DFT results

When a Zn atom (neighbours O at 1.92, 1.93 and 2.02 Å; H at 1.87 Å; nearest metal Ga at 2.93 Å; 1.87 Å from the defect) at an O vacancy holding one H (charge +1; as H on metal; the missing O was bonded to 2 In and 2 Zn; nearest metals Zn at 1.9 Å, In at 2.0 Å, In at 2.4 Å, Zn at 2.5 Å and Zn at 3.8 Å) in amorphous InGaZnO4 is calculated with r²SCAN ΔSCF (remark: not checked against measurements; a learned potential made the glass; without the cell's charged background, about 0.2 eV higher per unit of positive charge), the Zn 2p BE shift vs. mean Zn BE of the defect-free film is 0.21 eV.